Simulation summary

- molybdenum cobalt boride (Mo2CoB2) (space group Immm, #71), (100) facet, 11.0 Å film: HSE work function Φ 4.33 eV
- Sc-Zr-Zn compound ScZr2Zn5 (space group I4/mmm, #139), (100) facet, 6.6 Å film: r²SCAN work function Φ 4.02 eV
- Ru-Rh-Pt compound Ru2Rh3Pt4 (space group C2/m, #12), (100) facet, 10.9 Å film: r²SCAN+SOC work function Φ 5.06 eV
- U-Co-Sn compound U2Co2Sn (space group P4/mbm, #127), (100) facet, 3.6 Å film: r²SCAN (remark: doubtful) work function Φ 2.87 eV